Calculated properties

compound; symmetry; system; functional; result
Sn₂Ge₃SiN₈; Pm; biaxially strained by +2% in the (001) plane; GGA-PBE; "distance from tin to the furthest atom in its first coordination sphere 2.110 angstrom; out-of-plane strain ε⊥ for the (001) orientation -1.362 %"
ε-Ag₃Sn; -; biaxially strained by +0.75% in the (001) plane; GGA-PBE; "distance from tin to the furthest atom in its first coordination sphere 3.067 angstrom; out-of-plane strain ε⊥ for the (001) orientation -0.898 %"
Sn2CSiO8; C2; +3% biaxial strain in the (100) plane; GGA-PBE; "distance from tin to the furthest atom in its first coordination sphere 2.017 angstrom; out-of-plane strain ε⊥ for the (100) orientation -2.448 %"
SnGeO4; Pmn21; -; GGA-PBE; distance from tin to the furthest atom in its first coordination sphere 2.101 angstrom
SnGe; F222; biaxially strained by -1.2% in the (100) plane; GGA-PBEsol; "distance from tin to the furthest atom in its first coordination sphere 3.069 angstrom; out-of-plane strain ε⊥ for the (100) orientation 0.998 %"
SnGeSe2; Pmc21; -0.5% biaxial strain in the (001) plane; rev-vdW-DF2; "distance from tin to the furthest atom in its first coordination sphere 2.846 angstrom; out-of-plane strain ε⊥ for the (001) orientation 0.212 %"
eta-AuSn4; Ccce; -2.4% biaxial strain in the (100) plane; GGA-PBE; "distance from tin to the furthest atom in its first coordination sphere 3.070 angstrom; out-of-plane strain ε⊥ for the (100) orientation 2.433 %"
Sn₂SSe; Amm2; -; rVV10; distance from tin to the furthest atom in its first coordination sphere 3.020 angstrom
La₂PtAlSn₂; Imm2; biaxially strained by +0.8% in the (001) plane; GGA-PBE; "distance from tin to the furthest atom in its first coordination sphere 2.660 angstrom; out-of-plane strain ε⊥ for the (001) orientation -0.598 %"
SnGe₁₃; Cm; biaxially strained by -2% in the (010) plane; GGA-PBE; "distance from tin to the furthest atom in its first coordination sphere 2.622 angstrom; out-of-plane strain ε⊥ for the (010) orientation 1.097 %"
Sn₂Si; Imma; -; r2SCAN meta-GGA; distance from tin to the furthest atom in its first coordination sphere 2.786 angstrom
SnSi₂O₆; C222; -; GGA-PBEsol; distance from tin to the furthest atom in its first coordination sphere 1.928 angstrom
Sn₃Ge₄Si₃; Cm; biaxially strained by +0.8% in the (100) plane; GGA-PBE; "distance from tin to the furthest atom in its first coordination sphere 2.696 angstrom; out-of-plane strain ε⊥ for the (100) orientation -0.409 %"
Sn₃GeSi₈; Cm; uniaxial [010] strain of -1%; GGA-PBEsol; "distance from tin to the furthest atom in its first coordination sphere 2.616 angstrom; mean transverse strain ε_trans 0.190 %"
SnGeSeTe; Pmn2₁; uniaxial [100] strain of +0.75%; rev-vdW-DF2; "distance from tin to the furthest atom in its first coordination sphere 3.486 angstrom; mean transverse strain ε_trans -0.255 %"
Sn₆SSe₅; Amm2; biaxially strained by -3% in the (001) plane; rev-vdW-DF2; "distance from tin to the furthest atom in its first coordination sphere 2.964 angstrom; out-of-plane strain ε⊥ for the (001) orientation 1.181 %"
PtCu₃Sn₄; P2/m; biaxially strained by +1% in the (010) plane; GGA-PBE; "distance from tin to the furthest atom in its first coordination sphere 2.787 angstrom; out-of-plane strain ε⊥ for the (010) orientation -1.230 %"
In₃AuSn; Cm; biaxially strained by +1.2% in the (001) plane; GGA-PBEsol; "distance from tin to the furthest atom in its first coordination sphere 3.539 angstrom; out-of-plane strain ε⊥ for the (001) orientation -1.002 %"
SnSi₂Ge₃; Imm2; -; r2SCAN meta-GGA; distance from tin to the furthest atom in its first coordination sphere 2.644 angstrom
Ag₂Cu₃InSn₂; Pm; uniaxial [010] strain of +2%; GGA-PBE; "distance from tin to the furthest atom in its first coordination sphere 3.106 angstrom; mean transverse strain ε_trans -0.710 %"
Hf₄ZnSn; C2/m; biaxially strained by +1.5% in the (001) plane; GGA-PBEsol; "distance from tin to the furthest atom in its first coordination sphere 3.701 angstrom; out-of-plane strain ε⊥ for the (001) orientation -1.405 %"
Mn₂SnMoO₇; Cm; biaxially strained by +1% in the (001) plane; DFT-LDA; "distance from tin to the furthest atom in its first coordination sphere 2.270 angstrom; out-of-plane strain ε⊥ for the (001) orientation -0.949 %"
Sn₂Ge₃Se₂Te₃; Cm; biaxially strained by +3% in the (001) plane; GGA-PBEsol; "distance from tin to the furthest atom in its first coordination sphere 3.278 angstrom; out-of-plane strain ε⊥ for the (001) orientation -1.154 %"
epsilon-Cu₃Sn; Pmmn; uniaxial [001] strain of -2%; GGA-PBEsol; "distance from tin to the furthest atom in its first coordination sphere 2.750 angstrom; mean transverse strain ε_trans 0.732 %"
AuIn₂Sn₂; C2/c; uniaxial [001] strain of +2.4%; GGA-PBE; "distance from tin to the furthest atom in its first coordination sphere 3.131 angstrom; mean transverse strain ε_trans -0.828 %"
Ge₂SnSiO₈; Immm; -; GGA-PBEsol; distance from tin to the furthest atom in its first coordination sphere 2.030 angstrom
Si₂CSn; Pmm2; pressure: 2.5 GPa; GGA-PBEsol; "distance from tin to the furthest atom in its first coordination sphere 2.218 angstrom; ΔV/V -2.264 %"
Sn₅O₆; P2₁/c; uniaxial [001] strain of -1%; PBE+D3(BJ); "distance from tin to the furthest atom in its first coordination sphere 2.156 angstrom; mean transverse strain ε_trans 0.402 %"
Cu₆GaSn; Pmm2; biaxially strained by +1.6% in the (001) plane; GGA-PBEsol; "distance from tin to the furthest atom in its first coordination sphere 2.712 angstrom; out-of-plane strain ε⊥ for the (001) orientation -1.702 %"
Ag11CuSn4; Pmm2; -; GGA-PBE; distance from tin to the furthest atom in its first coordination sphere 3.100 angstrom
Sn3Si5; Cm; -1.2% uniaxial strain along [100]; DFT-LDA; "distance from tin to the furthest atom in its first coordination sphere 2.714 angstrom; mean transverse strain ε_trans 0.262 %"
ZrAg₅Sn₂; Pmm2; biaxially strained by -1% in the (100) plane; r2SCAN meta-GGA; "distance from tin to the furthest atom in its first coordination sphere 3.355 angstrom; out-of-plane strain ε⊥ for the (100) orientation 0.957 %"